DFT results

The reaction OH* + CF3COOH → O2CCF3* + H2O on OH-terminated amorphous SiO₂ (4.1 OH nm⁻²) (supercell area 1.45 nm², p_gas = 10 Pa) was studied in transition-state theory on ωB97M-V//r²SCAN+rVV10 (remark: not checked against measurements; one patch of a glass that a learned potential made; the slab has a lower form), where its Arrhenius activation energy of desorption of the gaseous product (250 °C) equals 0.49 eV and its log10 of the rate constant of desorption of the gaseous product in s⁻¹ (250 °C) equals 11.0.
Within CCSD(T)//ωB97X-D3(BJ), the gas-phase dissociative ionization e⁻ + GeH2(NH3) → GeH2 + NH3⁺ + 2 e⁻ (remark: not checked against measurements) is found to have a thermochemical threshold energy at 0 K of 11.01 eV.
Within rev-vdW-DF2, the reaction AlCl3* → AlCl2* + Cl* on Al-terminated Al3Ti(110) is found to have a Al-Cl distance in the transition state (breaking bond) of 3.10 Å, a magnitude of the transition state's imaginary frequency (rigid slab) of 72 cm-1, a net Bader charge on the adsorbate in the transition state of -1.46 e and a zero-point correction to the forward barrier of -0.01 eV.
the aqueous equilibrium [FeCl(H2O)5]⁺ ⇌ [FeCl(OH)(H2O)4] + H⁺ was studied in LC-ωPBE-D3(BJ)/SMD//B3LYP-D4 with no outer waters and a literature proton hydration energy (remark: the same calculation in ωB97M-V/SMD missed its lab check; the method's mean absolute error on like measurements is 4.1 log units), where its pKa at 25 °C equals 11.9.
the intermediate for Ge-Si bond breaking in SiGe wet etching by aqueous F⁻ (cluster model GeH(SiH₃)(OH)-SiH₃) (3 further explicit waters, etchant at 1 mol/L, direct path with no adduct; at this point: with the bond broken and a new group on the center) was studied in ωB97M-V/SMD//B3LYP-D4, where its intrinsic atomic orbital charge on the central Ge equals 1.04 e, its intrinsic atomic orbital charge on the leaving Si equals -0.28 e and its Ge-F Wiberg bond order (new bond) equals 0.56.
An iron interstitial defect in GaN (charge +3, spin 5/2, about C3v symmetry, nucleus: N with 1 Fe at 1.94 Å and 4 Ga at 2.05 to 2.15 Å, 1.94 Å from the atom with the most spin, mean of 3 alike) was studied in HSE06, where its net p spin on the atom (in its PAW sphere) equals 0.164 electrons.
Within HSE06-D3//r²SCAN+rVV10, InMe3 adsorbed on amorphous Al2O3 with 7.2 OH per nm² (adsorbed as the whole molecule, 0.90 per square nanometre) (remark: not checked against measurements; one small patch, and a learned potential made the glass; the surface is metastable, as it has a lower form; at best metastable, as a reacted form is lower in r2SCAN+rVV10; a bond of the surface opens) is found to have an adsorption energy (negative if bound) of -1.37 eV.
Within ωB97M-V/C-PCM//B3LYP-D4 with no outer waters, the binding of Cl⁻ to [PtCl₂(H₂O)₂] in water to give [PtCl₃(H₂O)]⁻ and H₂O (remark: the same calculation in ωB97M-V/SMD missed its lab check) is found to have a log10 of the binding constant at 25 °C of 9.7.
a defect of charge +2 consisting of holes self-trapped as a peroxide in an amorphous oxide of indium, gallium and zinc in the atomic ratio 1:3:6 (within a few Å of a VBM O site, initial bond lengths: O–Ga 1.86 Å, O–Zn 1.92 Å, O–In 2.11 Å) was studied in HSE06 (remark: a learned potential made the glass; not checked against measurements, and a related check on crystals missed; one site in one model), where its transition level below conduction band (+2/0) equals 2.15 eV and its transition level above valence band (+2/0) equals 0.50 eV.
A Ga atom (neighbours O at 1.86, 1.87 and 1.88 Å; nearest metal Zn at 2.79 Å; 1.86 Å from the defect) with the most spin in its sphere at an O vacancy (charge +1; the missing O was bonded to 1 In, 1 Ga and 1 Zn; nearest metals Zn at 1.7 Å, Ga at 1.9 Å, In at 2.7 Å, Zn at 3.3 Å and Zn at 3.3 Å) in amorphous In-Ga-Zn oxide (In:Ga:Zn = 5:1:6) was studied in HSE06 on r²SCAN geometries (remark: a learned potential made the glass; it may ionize in a larger cell; this form is never the stable one in HSE06), where its net s spin on the atom (in its PAW sphere) equals 0.085 electrons, its net p spin on the atom (in its PAW sphere) equals 0.094 electrons and its net d spin on the atom (in its PAW sphere) equals 0.010 electrons.
The reaction N-H* + MoO2Cl2 → N-MoO2Cl* + HCl at a full inhibitor layer of CF3C2H4SH (bound by CF3C2H4SH + NH2* → C3H4SF3* + NH3; 3.4 per nm²), less one molecule per cell, on amorphous Si₃N₄ with surface densities of 4.3 NH₂ and 4.3 NH per nm² (supercell area 1.16 nm², p_gas = 10 Pa) was studied in transition-state theory on HSE06-D3(BJ)//r²SCAN+rVV10 (remark: not checked against measurements; a lower path may exist; its edge-sharing tetrahedra may be unusually reactive; one patch of a glass that a learned potential made; the reference layer relaxed to a lower form; the slab has a lower form; with estimated vibrations), where its Arrhenius activation energy of the reaction from the adsorbed state (400 °C) equals 0.92 eV, its log10 of the rate constant of the reaction from the adsorbed state in s⁻¹ (400 °C) equals 6.4, its log10 of the reverse rate constant in s⁻¹ (400 °C) equals 11.4 and its log10 of the reaction probability per collision (400 °C) equals -5.0.
BaSn₃ (P6₃/mmc, No. 194) (at the r2SCAN equilibrium geometry) was studied in r²SCAN + Boltzmann transport with a constant mean free path (remark: this method missed its lab check; so anisotropic that a polycrystal's value can lie far from the mean), where its ordinary weak-field Hall coefficient at 295 K (negative if electron-like) (field along a) equals -2.23 ×10⁻¹⁰ m³/C, its ordinary weak-field Hall coefficient at 295 K (negative if electron-like) (field along c) equals -12.7 ×10⁻¹⁰ m³/C and its ordinary weak-field Hall coefficient at 295 K (negative if electron-like) (averaged over directions) equals -5.72 ×10⁻¹⁰ m³/C.
Si₃Ge (P-4m2) containing 1.5×10²¹ In atoms/cm³ in place of 12.5% of the Ge atoms (ordered alloy, periodically repeated neutral dopants, lattice constants fixed at the undoped r2SCAN values, no SOC) was studied in TASK on r²SCAN geometries (remark: not checked against measurements), where its Fermi level below the valence band edge (undoped host with as many holes in rigid bands) equals 0.479 eV and its density of states at the Fermi level (undoped host with as many holes in rigid bands) equals 5.3e+21 per eV per cm³.
A Co atom (bonded to 4 C, and to 2 Si and 2 Ni of the surface) of intact adsorbed CoCp(CO)2 on clean NiSi(010) surface (indexed in Pnma with b as the shortest axis) (coverage = 0.89/nm2) was studied in r²SCAN+rVV10 (remark: the thin slab distorts; the surface is metastable, as it has a lower form; partly dissociated, with a bond stretched by over 18%; a bond of the surface opens), where its shortest bond length Co-C equals 1.83 Å, its longest bond length Co-C equals 2.14 Å, its shortest bond length Co-Si (to the surface) equals 2.25 Å, its longest bond length Co-Si (to the surface) equals 2.44 Å, its shortest bond length Co-Ni (to the surface) equals 2.44 Å and its longest bond length Co-Ni (to the surface) equals 2.70 Å.
Within r2SCAN, Ir_i in amorphous Ti₃₈B₂₅N₃₇ (largest-void insertion with ionic relaxation, mean of the per-site values) (remark: a learned potential made the glass) is found to have a Bader charge of Ir (at the easiest hop's saddle) of -0.89 e, a Bader volume of Ir (at the easiest hop's saddle) of 20.8 Å³, a magnetic moment of Ir (at the easiest hop's saddle) of 0.0 μB and a distance from Ir to its nearest atom (at the easiest hop's saddle) of 2.07 Å.
Within rev-vdW-DF2, Ru(dmpd)2 adsorbed on Ru(0001) precovered with 3.8 NH per nm² (1.59 nm² cell, dmpd: 2,4-dimethylpentadienyl) is found to have a net Bader charge on the adsorbate of -0.19 e, a work function change on adsorption of -0.53 eV and a highest harmonic wavenumber of the adsorbate of 3119 cm-1.